Calculated properties

## monoclinic hafnium oxide, indium-for-hafnium substitution next to an oxygen vacancy, charge +2, spin 1/2, on the O site with 3 Hf at a mean 2.08 Å, about C1 symmetry, nucleus: Hf with 7 O at 2.03 to 2.23 Å, 2.19 Å from the atom with the most spin
r2SCAN on HSE06 geometries results
remark: the isotropic part lacks core polarization
¹⁷⁷Hf isotropic hyperfine parameter a_iso: -13.2 MHz
dipolar ¹⁷⁷Hf hyperfine coupling constant T (A∥ = a_iso + 2T): 0.34 MHz